Simulation summary

At the PBEsol level, a neutral vacant germanium site in Cu$_2$Ge$_2$Sr (space group I4/mmm, no. 139) (25-site supercell) shows an electronic density of states near the Fermi level (within about 0.4 eV) of 0.367 states/eV per atom.
At the optB88-vdW level, TaTiRu3Co3 (space group P4mm) shows an electronic density of states near the Fermi level (within about 0.4 eV) of 1.206 states/eV per atom.